- CH₃OH* → CH₃O* + H* on Rh(100): r2SCAN+rVV10//rev-vdW-DF2 (remark: the same calculation in rev-vdW-DF2 missed its lab check) activation barrier from the adsorbed reactant 0.46 eV, energy of the transition state relative to the gas-phase reactant -0.36 eV
- reaction Ru(CH2CHCHCH2)(PhEt)* → Ru(CH2CHCHCH)(PhEt)* + H* on Ru(0001) precovered with 7.5 H per nm², 1.59 nm² cell, PhEt: ethylbenzene: r2SCAN+rVV10//rev-vdW-DF2 (remark: the same calculation in rev-vdW-DF2 missed its lab check on clean surfaces' barriers; a bond is so stretched that an adsorbate may be little more than its pieces; the barrier may be far too high, as the path may not begin at the reactant's lowest pose) activation barrier from the adsorbed reactant 0.75 eV